Q: What does RPBE ΔSCF on r2SCAN+rVV10 geometries give for a Si atom (in C3H9Si; bonded to 3 C, and to Si of the surface) of reacted SiMe3F (split into C3H9Si (on Si and Ti) and F (on Ti)) on bare C54-TiSi2(001) (coverage 0.64 per nm²) (remark: its lab check passed, but had no case like this; the thin slab distorts; the surface is metastable, as it has a lower form; other products may be lower)?
A: The Si 2p3/2 core-level binding energy relative to EF (calibrated against one experimental peak) is 100.05 eV and the Si 2p3/2 binding energy shift relative to the substrate peak is 0.97 eV.

Task: estimate the r2SCAN+rVV10 result for one Fe adatom at the A step of Hf(0001), the step with a square microfacet (remark: this method missed its lab check on barriers; functionals disagree on its spin; the slab's magnetism may be an artefact).
Answer: upper-terrace diffusion barrier (hopping) 0.109 eV, energy barrier for hops parallel to the step, at its lower edge 0.559 eV, descent saddle-point energy for the hop mechanism, relative to the upper-edge adsorption site 0.621 eV, additional step-edge barrier for hopping down, taken as descent saddle energy minus terrace saddle energy 0.402 eV, interlayer diffusion barrier by the exchange (push-out) mechanism, from the upper step edge 0.621 eV and Ehrlich–Schwöbel barrier via atomic exchange (saddle-point energy at the step minus that on the terrace) 0.402 eV

Q: What does ωB97X-D3(BJ) give for gaseous Nb(SiMe3)Cl4⁺ (doublet, rearranged, cation of: tetrachloro(trimethylsilyl)niobium)?
A: The Nb Hirshfeld charge is 0.73 e, the lowest net atomic charge on Cl from Hirshfeld population analysis is -0.10 e, the most positive Cl net atomic charge by Hirshfeld partitioning is 0.02 e, the Hirshfeld spin density on Nb is 0.78, the minimum Hirshfeld atomic spin population ρs(Cl) is 0.02 and the maximum Hirshfeld spin population ρs(Cl) is 0.09.

Q: What does PBE0-D3(BJ)//ωB97X-D3(BJ) give for the O-atom transfer Pt(PF3)3(g) + N2O(g) → PtO(PF3)3(g) + N2(g) (remark: the same calculation in ωB97M-V missed its lab check on activation energies; strong spin-orbit coupling is left out; a far lower saddle may exist)?
A: The enthalpy change from the isolated reactants to the transition state of step 2 of 2 on the S = 1 surface at 298 K is 226.3 kJ mol⁻¹.

Task: estimate the PBEsol ΔSCF on r2SCAN+rVV10 geometries result for a C atom (in C4H10NSi; bonded to 3 H and C; one of 2 alike) of reacted SiH3(NEt2) (split into C4H10NSi (on Rh) and 3 × H (on Rh)) on pristine Rh(111) (coverage 1.01 per nm²) (remark: not checked against measurements; other products may be lower; the hole is probably overscreened in this small cell; a charge-transfer final state, so the main line may lie higher).
Answer: core-level C 1s binding-energy shift (relative to C bonded to 3 H and C in gaseous SiH3(NEt2), after adding the adsorbate-free surface's work function) -0.68 eV

Q: What does r2SCAN on HSE06 geometries give for a Li_Ga center in beta-gallium sesquioxide (charge -1, spin 1/2, on the Ga site with 4 O at a mean 1.84 Å, about Cs symmetry, nucleus: Ga with 6 O at 1.93 to 2.10 Å, 2.01 Å from the atom with the most spin, mean of 2 alike) (remark: the isotropic part lacks core polarization; in a test radical the isotropic part was over 25% off the all-electron value)?
A: The ⁶⁹Ga isotropic hyperfine coupling is -68.3 MHz and the Ga-69 dipolar hyperfine constant A_dip (A∥ = A_iso + 2A_dip) is -1.11 MHz.

Q: What does PBEsol on HSE06 geometries give for the S_N–Li_Al pair in w-aluminium nitride (charge 0, spin 1/2, about Cs symmetry, nucleus: S with 1 Li at 2.17 Å and 3 Al at 2.19 to 2.26 Å, part of the defect, 3.12 Å from the atom with the most spin)?
A: The quadrupole coupling constant (QCC) eQV_zz/h for sulfur-33 is 7.06 MHz and the net spin within the atom's Voronoi cell is 0.042 electrons.

Task: estimate the HSE06 + a hydrogenic model with r2SCAN's band mass result for a Hf_Bi center in rhombohedral dibismuth triselenide (remark: spin-orbit coupling matters here, and is left out; less sure for a partly filled d or f shell; this method missed its lab check).
Answer: charge-state transition level (1+/0) referenced to the VBM 0.84 eV and charge-state transition level (1+/0) under the CBM 0.00 eV

Q: What does ωB97M-V/SMD//B3LYP-D4 give for intermediate IM1 of aqueous-phase Si–N cleavage by HF in the Si3N4 model cluster SiF3-N(SiH3)2 (4 further explicit waters, etchant at 1 mol/L, associative path; at this point: adduct)?
A: The Wiberg bond index of the Si–N bond to the leaving group is 0.76, the partial charge on the central Si from IAO population analysis is 1.99 e and the IAO charge q(N) of the leaving atom is -1.33 e.

Task: estimate the DD-PBE0 on HSE06 geometries result for the P_Si–Be_Si pair in 4H-carborundum (4H polytype, charge 0, spin 1/2, on the hexagonal site of Si and the quasi-cubic site of Si, about C1 symmetry, nucleus: P with 4 C at 1.78 to 1.84 Å, part of the defect, 4.51 Å from the atom with the most spin).
Answer: net spin within the atom's Voronoi cell 0.003 electrons

Task: estimate the PBEsol on r2SCAN+rVV10 geometries result for the 8-formula-unit perovskite BaTiO3 cell containing 1 Zn in place of Ti and 1 vacant O site (lowest arrangement found, stress-free, space group Cm, pseudocubic axes a ≤ b ≤ c) (remark: not checked against measurements).
Answer: average zinc Born charge along a 3.21 e, site-averaged b-axis Born effective charge of zinc 3.21 e, Born effective charge along c averaged over all Zn ions 1.62 e, average oxygen Born charge along a -2.99 e, site-averaged b-axis Born effective charge of oxygen -2.99 e and Born effective charge along c averaged over all O ions -2.75 e

Q: What does transition-state theory on rev-vdW-DF2//r2SCAN+rVV10 give for the reaction NH3 → NH2* + H* (dissociative adsorption) on Nb(110) clean surface (1.23 nm² cell) (remark: r2SCAN+rVV10 missed its lab check on barriers)?
A: The log10 k_ads→TS (k in s⁻¹) at 100 °C is 6.5, the log10 k_ads→TS (k in s⁻¹) at 200 °C is 7.7, the log10 k_ads→TS (k in s⁻¹) at 300 °C is 8.5 and the log10 k_ads→TS (k in s⁻¹) at 400 °C is 9.1.

Q: What does HISS give for B on Si's site with added H near the interface of pseudomorphic Si0.75Ge0.25 on Si(001) (7.5 Å into the Si from interface 1) (remark: one site in one model; a metastable level in HSE06; the passivant doesn't stay bonded at the defect; the same calculation in HSE06 missed its lab check)?
A: The energy of the -1/-2 transition level relative to the valence-band edge of Si0.75Ge0.25 is 0.69 eV.

Task: estimate the DFT (r2SCAN) result for a Ti_Ga center in cubic gallium monophosphide (charge +1, atom: Ga with 4 P at 2.35 to 2.39 Å, 3.9 Å from the defect).
Answer: Ga Bader charge q (ground state) 0.80 e and change in Ga Bader charge relative to the perfect crystal 0.00 e

Q: What does ωB97M-V/SMD//B3LYP-D4 give for the aqueous cleavage of the Si-C bond of Si(CH3)(OH)2-CH3 (a cluster model of a low-k organosilicate) by HF (3 further explicit waters, etchant at 1 mol/L, dissociative path) (remark: this method missed its lab check)?
A: The reactant-complex free energy at 25 °C, referenced to the free reactants is 21.3 kJ mol⁻¹, the Gibbs energy of the first transition state relative to the separated reactants (Si-C breaks and 3 H transfers, 25 °C) is 166.2 kJ/mol, the ΔG of INT relative to isolated reactants at 25 °C (bond broken, vacated site empty) is 116.0 kJ mol⁻¹ and the free energy of the product complex with respect to the isolated reactants at 25 °C is -99.5 kJ mol⁻¹.

Q: What does DFT (r2SCAN) give for interstitial Br (Br_i) diffusion in aluminium (Al) [Fm-3m] (at the highest saddle for diffusion in three dimensions, Br next to 8 Al, host Al displaced off the lattice sites)?
A: The Br Bader charge is -1.42 e and the V_Bader(Br) is 23.2 Å^3.